| compound | system | theory | remark | result |
|---|---|---|---|---|
| the gas-phase reaction W(SiMe3)Cl5 → WCl5 + SiMe3 | - | CCSD(T)//PBE0-D3(BJ) | not checked against measurements; spin-orbit coupling is treated only roughly | bond dissociation enthalpy at 298 K 145.8 kJ/mol |
| gas-phase reaction AsCl2(NH2) → AsCl2 + NH2 | - | r2SCAN-D4//PBE0-D3(BJ) | not checked against measurements | bond dissociation enthalpy at 298 K 275.2 kJ/mol |
| gas-phase reaction Zr(NCO)4 → Zr(NCO)3 + NCO | - | r2SCAN-D4//PBE0-D3(BJ) | not checked against measurements | bond dissociation enthalpy at 298 K 490.0 kJ/mol |
| gas-phase reaction S(NEtMe)2 → S(NEtMe) + NEtMe | - | ωB97M-V//PBE0-D3(BJ) | not checked against measurements | bond dissociation enthalpy at 298 K 199.7 kJ/mol; Gibbs energy of reaction at 298 K and 1 bar 137 kJ/mol; Gibbs energy of reaction at 500 K and 1 bar 94 kJ/mol; Gibbs energy of reaction at 700 K and 1 bar 52 kJ/mol |
| gas-phase reaction SnH3(OiPr) → SnH3 + OiPr | - | ωB97M(2)//PBE0-D3(BJ) | not checked against measurements | bond dissociation enthalpy at 298 K 334.0 kJ/mol |
| gas-phase reaction PbMe2 → PbMe + Me | - | r2SCAN-D4//PBE0-D3(BJ) | spin-orbit coupling is treated only roughly | bond dissociation enthalpy at 298 K 162.2 kJ/mol |
| gas-phase reaction ZnH(OiPr) → Zn(OiPr) + H | - | ωB97M(2)//PBE0-D3(BJ) | - | bond dissociation enthalpy at 298 K 340.4 kJ/mol |
| the gas-phase reaction SiCl4(CO) → SiCl4 + CO | - | r2SCAN-D4//PBE0-D3(BJ) | not checked against measurements; a ligand is only loosely held | bond dissociation enthalpy at 298 K 0.4 kJ/mol |
| gas-phase reaction BiHMe2 → BiMe2 + H | - | CCSD(T)//PBE0-D3(BJ) | not checked against measurements | bond dissociation enthalpy at 298 K 248.7 kJ/mol |
| gas-phase reaction TaMeF4 → TaMeF3 + F | - | ωB97M(2)//PBE0-D3(BJ) | - | bond dissociation enthalpy at 298 K 590.5 kJ/mol |
| gas-phase reaction Y(OEt)3 → Y(OEt)2 + OEt | - | r2SCAN-D4//PBE0-D3(BJ) | not checked against measurements | bond dissociation enthalpy at 298 K 430.2 kJ/mol |
| gas-phase reaction In(SH)3 → In(SH)2 + SH | - | PBE0-D3(BJ) | not checked against measurements | bond dissociation enthalpy at 298 K 295.2 kJ/mol; reaction entropy at 298 K and 1 bar 156 J/(mol K) |
| the gas-phase reaction Ni(OAc)2 → Ni(OAc) + OAc | - | ωB97M(2)//PBE0-D3(BJ) | not checked against measurements; a ground state's spin is unsure | bond dissociation enthalpy at 298 K 388.1 kJ/mol |
| gas-phase reaction SnMe2Cl2 → SnMe2Cl + Cl | - | CCSD(T)//PBE0-D3(BJ) | - | bond dissociation enthalpy at 298 K 391.8 kJ/mol |
| gas-phase reaction SnMe3(NHMe) → SnMe3 + NHMe | - | CCSD(T)//PBE0-D3(BJ) | not checked against measurements | bond dissociation enthalpy at 298 K 295.3 kJ/mol |
| gas-phase reaction GeHF3 → GeHF2 + F | - | ωB97M(2)//PBE0-D3(BJ) | - | bond dissociation enthalpy at 298 K 535.2 kJ/mol |
| gas-phase reaction TaBr → Ta + Br | - | PBE0-D3(BJ) | spin-orbit coupling is treated only roughly; a ground state's spin is unsure | bond dissociation enthalpy at 298 K 344.8 kJ/mol; reaction entropy at 298 K and 1 bar 92 J/(mol K) |
| gas-phase reaction SnH2Me2 → SnHMe2 + H | - | r2SCAN-D4//PBE0-D3(BJ) | - | bond dissociation enthalpy at 298 K 307.9 kJ/mol |
| gas-phase reaction ReF5 → ReF4 + F | - | r2SCAN-D4//PBE0-D3(BJ) | - | bond dissociation enthalpy at 298 K 402.3 kJ/mol |
| the gas-phase reaction ReCp(CO)2(PH3) → ReCp(CO)2 + PH3 | - | r2SCAN-D4//PBE0-D3(BJ) | not checked against measurements | bond dissociation enthalpy at 298 K 236.7 kJ/mol |
| gas-phase reaction InMe2(NMe2) → InMe2 + NMe2 | - | r2SCAN-D4//PBE0-D3(BJ) | not checked against measurements | bond dissociation enthalpy at 298 K 238.7 kJ/mol |
| gas-phase reaction MoF5Cl → MoF5 + Cl | - | r2SCAN-D4//PBE0-D3(BJ) | - | bond dissociation enthalpy at 298 K 249.2 kJ/mol |
| gas-phase reaction IrI4 → IrI3 + I | - | CCSD(T)//PBE0-D3(BJ) | not checked against measurements; a ground state's spin is unsure; the program warned about an electronic state | bond dissociation enthalpy at 298 K 207.6 kJ/mol |
| the gas-phase reaction Ir(dmamp)3 → Ir(dmamp)2 + dmamp | dmamp: 1-dimethylamino-2-methyl-2-propoxo | ωB97M-V//PBE0-D3(BJ) | not checked against measurements; the functionals disagree widely | bond dissociation enthalpy at 298 K 219.8 kJ/mol; Gibbs energy of reaction at 298 K and 1 bar 141 kJ/mol; Gibbs energy of reaction at 500 K and 1 bar 89 kJ/mol; Gibbs energy of reaction at 700 K and 1 bar 38 kJ/mol |